Computed values

protonolysis reaction AlF3 + CH3C(O)OH → Al(CH3C(O)O)F2 + HF in the gas phase / PW6B95-D3(BJ)//ωB97X-D3(BJ) / enthalpy change of the reaction at 298 K: -52.4 kJ mol⁻¹
hexagonal lanthanum oxide (P-3m1, trigonal), vanadium at the lanthanum position, spin-polarized, total moment 3 μB at charge state -1 and 4 μB at charge state -2, not the lowest-energy structure but a metastable one at charge state -1 / r2SCAN meta-GGA (remark: it has rearranged away from the named sites; such barriers missed their lab check, and real ones can be far lower) / classical electron capture barrier at charge -1 from the configuration coordinate diagram: 0.11 eV
amorphous phase of In-Ga-Zn-O with 2:3:1 cation stoichiometry, Ga atom (bonded to 4 O; to 5 O without the defect; 3.86 Å from the defect) at interstitial H (charge -1; as a hydroxyl; nearest metals Zn at 2.4 Å, In at 2.5 Å, In at 2.5 Å, Ga at 2.7 Å and Ga at 2.7 Å) / r2SCAN meta-GGA (remark: not checked against measurements; a learned potential made the glass; metals trap two of the electrons, and in HSE06 such forms are almost never as stable as charge +1; without the cell's charged background, about 0.2 eV higher per unit of positive charge; with the core hole its sign may differ) / initial-state Ga 1s core-level shift (CLS) from the mean Ga binding energy in the defect-free film: 0.33 eV / initial-state contribution to the Ga 1s binding energy shift, referenced to the same atom with no defect present: -0.01 eV
hexagonal SiC (4H, P6₃mc) with 3.0×10²¹ Pb atoms/cm³ occupying 6.25% of the C positions, ordered array of neutral impurities on hexagonal (h) sites, 4 nearest-neighbor Si, pure host's r2SCAN lattice, local symmetry 3m, spin-orbit coupling neglected / r2SCAN meta-GGA (remark: not checked against measurements; the structure may be peculiar to so small a cell; another form is close in energy, and other methods may prefer it; the doped cell is a semimetal) / calculated mean energy of the lowest Pb p level in the gap (above the valence band edge): 1.24 eV / calculated bottom of the lowest Pb p level in the gap (above the valence band edge): 0.87 eV / calculated top of the lowest Pb p level in the gap (above the valence band edge): 1.59 eV / filling of the lowest Pb p level in the gap: 100 % / share on Pb of the lowest Pb p level in the gap: 33 %
the reaction HCHO* → CH2* + O* on Ru(0001) precovered with 1.9 (MeCp) per nm², 1.59 nm² cell / rev-vdW-DF2 (remark: this method missed its lab check on clean surfaces' barriers) / forward barrier Ea,fwd, referenced to the adsorbed reactant: 0.83 eV / reverse activation barrier from the separately adsorbed products: 1.83 eV
bare Mo(110), band of the rock of CH3 bonded to N (the highest in wavenumber of 4 such; one mode per cell) at the reacting site before the step NMe2* → NMe* + CH3* (earlier: NMe2 is adsorbed alone), 1.1 nm² cell / DFT (PBEsol) (remark: such values missed their lab check in r2SCAN+rVV10) / ω_harm: 1147 1/cm
orthorhombic antipolar HfO2 (space group No. 61, Pbca) containing titanium on 6.25% of its cation sites, +2% biaxial strain relative to the polar phase's (001) plane, lowest-energy orientation for this phase, one Hf30Ti2O64 SQS cell / DFT (PBEsol) (remark: not checked against measurements) / smallest pseudocubic lattice constant: 4.896 angstrom / intermediate pseudocubic lattice parameter: 5.098 angstrom / longest edge of the pseudocubic cell: 5.323 angstrom
bond scission step AlH(CH3)2* → Al(CH3)2* + H* on the Al/Sc-terminated (111) facet of Al3Sc at an initial coverage of 5.2 I* per nm², 1.16 nm² surface supercell / harmonic transition-state theory on optB88-vdW//rev-vdW-DF2 (remark: the same calculation in rev-vdW-DF2 missed its lab check on clean surfaces' barriers; an adsorbed state may be short-lived) / decadic logarithm of the forward rate coefficient in s⁻¹ at 200 °C: 11.7 / decadic logarithm of the forward rate coefficient in s⁻¹ at 300 °C: 11.9 / decadic logarithm of the forward rate coefficient in s⁻¹ at 400 °C: 12.0
amorphous SiO2 with 4.1 OH/nm², band of the antisymmetric C-H stretch of CH3 bonded to N (the higher in wavenumber of 2 such; 2 modes per cell) at the reacting site before the step O-H* + (O)2Hf(C5H5)(NMe2)* → (O)3Hf(C5H5)* + HNMe2 (earlier: HfCp(NMe2)3 binds at O-H and loses NMe2 as HNMe2, then the grafted group loses NMe2 as HNMe2 to another O-H), 1.5 nm² supercell / DFT (PBEsol) (remark: such values missed their lab check in r2SCAN+rVV10; one small patch, and a learned potential made the glass) / harmonic band position averaged over modes with intensities as weights: 3000 1/cm
ZrSSe(S-Zr-Se)/HfSe2 in AbC BcA stacking, ZrSSe on top and its atoms listed from the bottom, site order bottom to top, uppercase = anion, coherently strained layers / HSE06-D3(BJ) on r²SCAN+rVV10 geometries (remark: not checked against measurements; sensitive to the layer spacing, which this method didn't relax) / E − E(AbC AbC): 36.48 meV per unit cell
amorphous ternary oxide containing indium and zinc in a mole ratio of 1 to 5, H atom (neighbours Zn at 1.56 Å (which has 3 O), Zn at 1.93 Å (4 O), Zn at 2.07 Å (3 O); nearest O at 2.34 and 2.68 Å) at an O vacancy holding one H (charge -1; as H on metal; the missing O was bonded to 1 In and 3 Zn; nearest metals Zn at 1.6 Å, Zn at 1.9 Å, In at 2.1 Å, Zn at 2.5 Å and Zn at 3.1 Å) / LAK on r²SCAN geometries (remark: such values missed their lab check, which had only other elements; a learned potential made the glass; it may ionize in a larger cell; metals trap two of the electrons, and in HSE06 such forms are almost never as stable as charge +1) / electric quadrupole coupling constant C_Q of the ²H nucleus: 0.068 MHz / electric field gradient asymmetry parameter: 0.37
C-type scandium oxide, iron at the scandium position, 8a site, 6-fold coordinated by O, average neighbour distance 2.12 Å, with elemental reservoirs / r²SCAN with HSE06 band edges (remark: not checked against measurements) / formation energy ΔEf with the Fermi level at the center of the bandgap: 5.83 eV / q minimizing the formation energy E_f(q) at EF = Eg/2 above the VBM: 0.00 e